At the DFT-r2SCAN level, F-segregated Mo(001)/TiN(001) coincidence interface (lowest-energy site, one solute atom per 0.79 nm², 8:9 surface unit cell match, twist angle 45°, TiN strain -0.7% and -0.7%) (remark: an idealized interface, with no sites tried inside the TiN) shows a shortest F-Ti distance from the solute of 2.11 Å, a shortest F-Mo distance from the solute of 2.32 Å, a shortest F-N distance from the solute of 2.59 Å, a Bader charge on the F solute atom of -0.82 e and a Voronoi volume of the F solute of 15.7 Å³.
At the DFT-r2SCAN level, F segregant at the Ti-terminated Ru(0001)/TiN(111) coincidence interface (lowest-energy site, one solute atom per 1.01 nm², 16:13 surface unit cell match, twist angle 13.9°, TiN strain 0.3% and 0.3%) (remark: an idealized interface, with no sites tried inside the TiN) shows a shortest F-Ti distance from the solute of 2.02 Å, a shortest F-Ru distance from the solute of 2.40 Å, a shortest F-N distance from the solute of 2.54 Å, a Bader charge on the F solute atom of -0.81 e and a Voronoi volume of the F solute of 10.4 Å³.